Computed values

Task: estimate the LDA result for AuPbSb (F-43m).
Answer: calculated energy gap 0.00 eV